Computed values

Task: estimate the PBEsol result for monoclinic Cd$_{4}$MgBeSe$_{5}$Te [Cm].
Answer: volume per atom 26.7 Å³ per atom

Q: What does PET-OMat-S (machine-learned potential) give for monoclinic Cu$_{4}$SnPbTe$_{6}$ [Cm]?
A: The volume per atom is 29.9 Å³ per atom.